{"formula": "Cs2ScCl5", "sg": "P4/mmm", "xc": "r2SCAN", "remark": "without LO-TO splitting", "highest zone-center phonon [cm⁻¹]": 311}
{"formula": "GaLi₂", "sg": "Cmcm, no. 63", "xc": "SevenNet-0 (machine-learned potential)", "remark": "without LO-TO splitting", "highest zone-center phonon [cm⁻¹]": 344}
{"formula": "Ga₂Hf", "sg": "Cmcm, no. 63", "xc": "PBEsol", "remark": "without LO-TO splitting", "highest zone-center phonon [cm⁻¹]": 228}
{"formula": "Ag₂InAu", "sg": "P4mm, no. 99", "xc": "HSE06", "remark": "without LO-TO splitting", "highest zone-center phonon [cm⁻¹]": 142}
{"formula": "Hf₂CN₄", "sg": "P3̄m1, no. 164", "xc": "PBEsol", "remark": "without LO-TO splitting", "highest zone-center phonon [cm⁻¹]": 2111}
{"formula": "MgCdS2", "sg": "P3m1", "xc": "r2SCAN", "remark": "without LO-TO splitting", "highest zone-center phonon [cm⁻¹]": 332}
{"formula": "Cd2ZnSSe2", "sg": "P3m1", "xc": "PBEsol+D3(BJ)", "remark": "without LO-TO splitting", "highest zone-center phonon [cm⁻¹]": 323}
{"formula": "ordered Mg₀.₅Cd₀.₅S₀.₂₅Te₀.₇₅", "sg": "Cm, no. 8", "xc": "r2SCAN", "remark": "without LO-TO splitting", "highest zone-center phonon [cm⁻¹]": 281}